[HSE06] ordered Hg0.5Zn0.5Se (P3m1, #156), in the HgZnS2 lattice: nearest-neighbor distance averaged over all atoms = 2.426 Å, mean distance d_avg of the 4 nearest atoms from the Se site = 2.464 Å
[PBEsol] barium metastannate (R-3c, #167) (remark: doubtful: the cell may not be fully relaxed): nearest-neighbor distance averaged over all atoms = 2.228 Å, mean interatomic distance between barium and its 3 nearest neighbouring atoms = 2.897 Å
[PBEsol] CsAuSe3 (C2/c), +1.2% shear strain between [001] and [010]: nearest-neighbor distance averaged over all atoms = 2.639 Å, shortest Cs–neighbor distance in the first coordination shell = 3.503 Å, longest Cs bond length in the first coordination shell = 3.819 Å
[r2SCAN] KNiF2Cl2 (P4/mmm, #123), in the KTiF2Cl2 lattice: nearest-neighbor distance averaged over all atoms = 2.289 Å, mean distance d_avg of the 4 nearest atoms from the Ni site = 1.955 Å
[HSE06] Rb2Li4PSb (Pmm2), on the lattice of Cs2Li4PSb: nearest-neighbor distance averaged over all atoms = 2.821 Å, average distance from the Rb site to its first coordination shell = 4.043 Å
[r2SCAN] CaTiO3 (R-3), on the lattice of CaZrO3: nearest-neighbor distance averaged over all atoms = 1.992 Å, mean distance d_avg of the 6 nearest atoms from the Ti site = 2.077 Å
[r2SCAN] Cd3As2O8 (P-1, #2), in the Cu3As2O8 lattice: nearest-neighbor distance averaged over all atoms = 1.757 Å, mean distance d_avg of the 4 nearest atoms from the Cd site = 2.158 Å
[r2SCAN] 2H-zinc monosulfide, +2% (10-10) biaxial strain, out-of-plane dimension fixed: nearest-neighbor distance averaged over all atoms = 2.356 Å, shortest Zn–neighbor distance in the first coordination shell = 2.356 Å, longest Zn bond length in the first coordination shell = 2.377 Å
[r2SCAN+rVV10] gamma-germanium(II) telluride, +3% (001) biaxial strain, out-of-plane dimension fixed: nearest-neighbor distance averaged over all atoms = 2.788 Å, shortest Te–neighbor distance in the first coordination shell = 2.788 Å, longest Te bond length in the first coordination shell = 3.431 Å
[r2SCAN+D3(BJ)] 2H-tantalum disulphide, +3% (0001) biaxial strain, out-of-plane dimension fixed: nearest-neighbor distance averaged over all atoms = 2.494 Å, shortest Ta–neighbor distance in the first coordination shell = 2.494 Å, longest Ta bond length in the first coordination shell = 2.494 Å
[r2SCAN] Zr-Co-Zn compound ZrCo2Zn (I4/mmm, #139), in the VCo2Zn lattice: nearest-neighbor distance averaged over all atoms = 2.462 Å, mean distance d_avg of the 8 nearest atoms from the Zr site = 2.462 Å
[HSE06] Mg2Hg5S7 (magnesium mercury sulfide) (R3m, #160), [0001]–[1-100] shear strain: +1.5%: nearest-neighbor distance averaged over all atoms = 2.515 Å, shortest Mg–neighbor distance in the first coordination shell = 2.454 Å, longest Mg bond length in the first coordination shell = 2.491 Å
[r2SCAN] In4BAs5 (R3m, #160), in the Ga4BAs5 lattice: nearest-neighbor distance averaged over all atoms = 2.324 Å, mean distance d_avg of the 4 nearest atoms from the In site = 2.439 Å
[r2SCAN] Hf2B3C (Imm2, #44), in the Y2B3C lattice: nearest-neighbor distance averaged over all atoms = 2.067 Å, mean distance d_avg of the 12 nearest atoms from the Hf site = 2.682 Å
[HSE06] RbTaO3 (Cmmm), on the lattice of KTaO3: nearest-neighbor distance averaged over all atoms = 2.135 Å, mean distance d_avg of the 12 nearest atoms from the Rb site = 2.898 Å
[r2SCAN+D3(BJ)] Pd3TeSe5 (P3m1), on the lattice of Pt3TeSe5: nearest-neighbor distance averaged over all atoms = 2.552 Å, mean distance d_avg of the 6 nearest atoms from the Pd site = 2.557 Å
[r2SCAN] TiFeNiAl (F-43m), +4.5% biaxial strain in the (001) plane, other dimensions held (remark: doubtful): nearest-neighbor distance averaged over all atoms = 2.604 Å, shortest Al–neighbor distance in the first coordination shell = 2.604 Å, longest Al bond length in the first coordination shell = 2.604 Å
[r2SCAN] aluminum(III) oxide (P63/mmc, #194), in the Ga2O3 lattice: nearest-neighbor distance averaged over all atoms = 1.942 Å, average distance from the Al site to its first coordination shell = 1.982 Å
[HSE06+D3] ordered InSeBr0.5I0.5 (Cm, #8), in the In2Te2BrI lattice: nearest-neighbor distance averaged over all atoms = 2.601 Å, mean distance d_avg of the 3 nearest atoms from the Se site = 2.669 Å
[r2SCAN] Cd4SnSe3Te2 (R3m, #160), in the Pb4SnSe3Te2 lattice: nearest-neighbor distance averaged over all atoms = 2.779 Å, mean distance d_avg of the 6 nearest atoms from the Cd site = 3.204 Å
[r2SCAN] Ba4C3F (Pm-3m, #221), in the Ba4O3F lattice: nearest-neighbor distance averaged over all atoms = 2.764 Å, mean distance d_avg of the 6 nearest atoms from the C site = 2.764 Å
[r2SCAN+D3(BJ)] germanium disulphide (P63mc, #186), in the TiS2 lattice: nearest-neighbor distance averaged over all atoms = 2.400 Å, mean distance d_avg of the 6 nearest atoms from the Ge site = 2.400 Å
[r2SCAN] In4N2PAs (I-4, #82), +3% (001) biaxial strain, out-of-plane dimension fixed: nearest-neighbor distance averaged over all atoms = 2.336 Å, shortest In–neighbor distance in the first coordination shell = 2.236 Å, longest In bond length in the first coordination shell = 2.242 Å
[r2SCAN] HfO2 (Pca21), -4.5% uniaxial strain along [001], other dimensions held: nearest-neighbor distance averaged over all atoms = 2.038 Å, shortest O–neighbor distance in the first coordination shell = 2.013 Å, longest O bond length in the first coordination shell = 2.184 Å